r2SCAN+U+rVV10 gives Cs4FeO3 (P-1) a ratio of bulk modulus to shear modulus of 3.07, a longitudinal speed of sound of 2.89 km/s, a shear sound velocity of 1.38 km/s, an average elastic wave velocity v_m of 1.55 km/s, a T_D of 156 K and a minimum lattice contribution to the thermal conductivity of 0.36 W m-1 K-1.

r2SCAN predicts that Sc3Fe7B2 (#166) (remark: metallic, and in good metals electrons carry most of the heat) has a ratio of bulk modulus to shear modulus of 1.64, a longitudinal speed of sound of 6.66 km/s, a shear sound velocity of 3.86 km/s, an average elastic wave velocity v_m of 4.29 km/s, a T_D of 547 K and a minimum lattice contribution to the thermal conductivity of 1.5 W m-1 K-1.

r2SCAN predicts that Nb4ZnSi (#124) (remark: metallic, and in good metals electrons carry most of the heat) has a ratio of bulk modulus to shear modulus of 1.73, a longitudinal speed of sound of 6.48 km/s, a shear sound velocity of 3.70 km/s, an average elastic wave velocity v_m of 4.11 km/s, a T_D of 481 K and a minimum lattice contribution to the thermal conductivity of 1.2 W m-1 K-1.

r2SCAN gives Ca6N3H2Br (#164) a ratio of bulk modulus to shear modulus of 1.40, a longitudinal speed of sound of 6.18 km/s, a shear sound velocity of 3.74 km/s, an average elastic wave velocity v_m of 4.14 km/s, a T_D of 475 K and a minimum lattice contribution to the thermal conductivity of 1.1 W m-1 K-1.

r2SCAN+rVV10 gives GdScSb (#129) (remark: metallic, and in good metals electrons carry most of the heat) a ratio of bulk modulus to shear modulus of 1.89, a longitudinal speed of sound of 4.24 km/s, a shear sound velocity of 2.36 km/s, an average elastic wave velocity v_m of 2.63 km/s, a T_D of 264 K and a minimum lattice contribution to the thermal conductivity of 0.57 W m-1 K-1.

r2SCAN+rVV10 gives MoTe2 (#11) (remark: metallic, and in good metals electrons carry most of the heat) a ratio of bulk modulus to shear modulus of 2.24, a longitudinal speed of sound of 2.91 km/s, a shear sound velocity of 1.54 km/s, an average elastic wave velocity v_m of 1.72 km/s, a T_D of 173 K and a minimum lattice contribution to the thermal conductivity of 0.38 W m-1 K-1.

r2SCAN gives Au2HfAl (#225) (remark: metallic, and in good metals electrons carry most of the heat) a ratio of bulk modulus to shear modulus of 6.89, a longitudinal speed of sound of 3.67 km/s, a shear sound velocity of 1.28 km/s, an average elastic wave velocity v_m of 1.46 km/s, a T_D of 166 K and a minimum lattice contribution to the thermal conductivity of 0.51 W m-1 K-1.

r2SCAN+rVV10 gives K2Cu(C2O4)2·4H2O (#14) a ratio of bulk modulus to shear modulus of 2.24, a longitudinal speed of sound of 4.22 km/s, a shear sound velocity of 2.23 km/s, an average elastic wave velocity v_m of 2.49 km/s, a T_D of 340 K and a minimum lattice contribution to the thermal conductivity of 1.0 W m-1 K-1.

r2SCAN gives Cs2KFe(CN)6 (#14) a ratio of bulk modulus to shear modulus of 3.15, a longitudinal speed of sound of 3.12 km/s, a shear sound velocity of 1.47 km/s, an average elastic wave velocity v_m of 1.66 km/s, a T_D of 177 K and a minimum lattice contribution to the thermal conductivity of 0.43 W m-1 K-1.

r2SCAN predicts that LiBa3Ir2O9 (#194) has a ratio of bulk modulus to shear modulus of 2.23, a longitudinal speed of sound of 4.34 km/s, a shear sound velocity of 2.30 km/s, an average elastic wave velocity v_m of 2.57 km/s, a T_D of 318 K and a minimum lattice contribution to the thermal conductivity of 0.86 W m-1 K-1.

r2SCAN predicts that Sr3InGaSn2 (#44) (remark: metallic, and in good metals electrons carry most of the heat) has a ratio of bulk modulus to shear modulus of 1.46, a longitudinal speed of sound of 3.82 km/s, a shear sound velocity of 2.28 km/s, an average elastic wave velocity v_m of 2.53 km/s, a T_D of 236 K and a minimum lattice contribution to the thermal conductivity of 0.46 W m-1 K-1.

r2SCAN gives Pd2Pt3Al2 (#12) (remark: metallic, and in good metals electrons carry most of the heat) a ratio of bulk modulus to shear modulus of 4.38, a longitudinal speed of sound of 3.78 km/s, a shear sound velocity of 1.58 km/s, an average elastic wave velocity v_m of 1.79 km/s, a T_D of 216 K and a minimum lattice contribution to the thermal conductivity of 0.64 W m-1 K-1.

r2SCAN gives Ca2AlRuO6 (C2/m) a ratio of bulk modulus to shear modulus of 2.18, a longitudinal speed of sound of 8.10 km/s, a shear sound velocity of 4.32 km/s, an average elastic wave velocity v_m of 4.83 km/s, a T_D of 652 K and a minimum lattice contribution to the thermal conductivity of 1.9 W m-1 K-1.

r2SCAN gives Sr2NpVO6 (#14) a ratio of bulk modulus to shear modulus of 2.31, a longitudinal speed of sound of 5.88 km/s, a shear sound velocity of 3.08 km/s, an average elastic wave velocity v_m of 3.45 km/s, a T_D of 430 K and a minimum lattice contribution to the thermal conductivity of 1.2 W m-1 K-1.

r2SCAN+rVV10 predicts that Zr3VS8 (R-3m) (remark: metallic, and in good metals electrons carry most of the heat) has a ratio of bulk modulus to shear modulus of 1.96, a longitudinal speed of sound of 4.13 km/s, a shear sound velocity of 2.28 km/s, an average elastic wave velocity v_m of 2.54 km/s, a T_D of 269 K and a minimum lattice contribution to the thermal conductivity of 0.61 W m-1 K-1.

r2SCAN gives TiNiZnIn (#216) (remark: metallic, and in good metals electrons carry most of the heat) a ratio of bulk modulus to shear modulus of 3.21, a longitudinal speed of sound of 4.89 km/s, a shear sound velocity of 2.30 km/s, an average elastic wave velocity v_m of 2.58 km/s, a T_D of 312 K and a minimum lattice contribution to the thermal conductivity of 0.87 W m-1 K-1.

r2SCAN+rVV10 gives C9H15NO2 (#1) a ratio of bulk modulus to shear modulus of 2.55, a longitudinal speed of sound of 3.77 km/s, a shear sound velocity of 1.91 km/s, an average elastic wave velocity v_m of 2.15 km/s, a T_D of 317 K and a minimum lattice contribution to the thermal conductivity of 1.0 W m-1 K-1.

r2SCAN gives Y3PdCu2Al3 (#189) (remark: metallic, and in good metals electrons carry most of the heat) a ratio of bulk modulus to shear modulus of 3.10, a longitudinal speed of sound of 4.84 km/s, a shear sound velocity of 2.30 km/s, an average elastic wave velocity v_m of 2.58 km/s, a T_D of 286 K and a minimum lattice contribution to the thermal conductivity of 0.73 W m-1 K-1.

r2SCAN+rVV10 predicts that Cr2TaSe6 (#12) (remark: metallic, and in good metals electrons carry most of the heat) has a ratio of bulk modulus to shear modulus of 2.18, a longitudinal speed of sound of 3.05 km/s, a shear sound velocity of 1.63 km/s, an average elastic wave velocity v_m of 1.82 km/s, a T_D of 193 K and a minimum lattice contribution to the thermal conductivity of 0.45 W m-1 K-1.

r2SCAN gives Sc2IrPt (#123) (remark: metallic, and in good metals electrons carry most of the heat) a ratio of bulk modulus to shear modulus of 3.77, a longitudinal speed of sound of 4.40 km/s, a shear sound velocity of 1.95 km/s, an average elastic wave velocity v_m of 2.20 km/s, a T_D of 254 K and a minimum lattice contribution to the thermal conductivity of 0.69 W m-1 K-1.

r2SCAN predicts that Pt4CuSn (#12) (remark: metallic, and in good metals electrons carry most of the heat) has a ratio of bulk modulus to shear modulus of 5.13, a longitudinal speed of sound of 3.95 km/s, a shear sound velocity of 1.55 km/s, an average elastic wave velocity v_m of 1.76 km/s, a T_D of 210 K and a minimum lattice contribution to the thermal conductivity of 0.63 W m-1 K-1.

r2SCAN gives ScPt6Ga (#123) (remark: metallic, and in good metals electrons carry most of the heat) a ratio of bulk modulus to shear modulus of 2.78, a longitudinal speed of sound of 4.41 km/s, a shear sound velocity of 2.18 km/s, an average elastic wave velocity v_m of 2.44 km/s, a T_D of 293 K and a minimum lattice contribution to the thermal conductivity of 0.79 W m-1 K-1.

r2SCAN+rVV10 predicts that HfS2 (R-3m) has a ratio of bulk modulus to shear modulus of 1.77, a longitudinal speed of sound of 3.35 km/s, a shear sound velocity of 1.90 km/s, an average elastic wave velocity v_m of 2.11 km/s, a T_D of 222 K and a minimum lattice contribution to the thermal conductivity of 0.49 W m-1 K-1.

r2SCAN gives Nb2Ni7 (#12) (remark: metallic, and in good metals electrons carry most of the heat) a ratio of bulk modulus to shear modulus of 2.57, a longitudinal speed of sound of 6.22 km/s, a shear sound velocity of 3.15 km/s, an average elastic wave velocity v_m of 3.53 km/s, a T_D of 460 K and a minimum lattice contribution to the thermal conductivity of 1.3 W m-1 K-1.